DFT results

compound  space group  system  functional  result
In2SbBi  -  (11-20) film, slab thickness ca. 7 Å, Miller indices {110} in the underlying cubic lattice, P substitution at the outermost Bi positions  DFT-LDA  ionization energy 5.0 eV
Pt2Bi3Sb  R-3  -  GGA-PBEsol  heat of formation -0.3 eV atom⁻¹